DFT results

When CsTlCuVTe4 [Cc] is calculated with r²SCAN+rVV10, the net magnetization is 0.00 μ_B/atom.
When Ba8As3Te3 [R3] is calculated with DFT (r2SCAN) (remark: the magnetic order is undecided), the net magnetization is 0.04 μ_B/atom.
When cubic Ba<sub>3</sub>SrGa<sub>2</sub>Sb<sub>2</sub>O<sub>12</sub> [Pn-3m] is calculated with DFT (r2SCAN), the net magnetization is 0.00 μ_B/atom.
When tetragonal TiW<sub>8</sub> [I4/mmm] is calculated with DFT (r2SCAN), the net magnetization is 0.00 μ_B/atom.
When monoclinic CsLa<sub>12</sub>Zn<sub>6</sub>Ge<sub>5</sub>AsO<sub>13</sub> [P2<sub>1</sub>/m] is calculated with DFT (r2SCAN), the net magnetization is 0.00 μ_B/atom.
We ran r²SCAN+D4 on trigonal GeSe [P-3m1] and found that its net magnetization is 0.00 μ_B/atom.
When monoclinic Mg<sub>3</sub>Sc<sub>6</sub>Hf<sub>2</sub>Te<sub>16</sub> [C2/m] is calculated with r²SCAN+rVV10, the net magnetization is 0.00 μ_B/atom.
When orthorhombic LiCuAl<sub>2</sub>Se<sub>4</sub> [P222<sub>1</sub>] is calculated with r²SCAN+rVV10, the net magnetization is 0.00 μ_B/atom.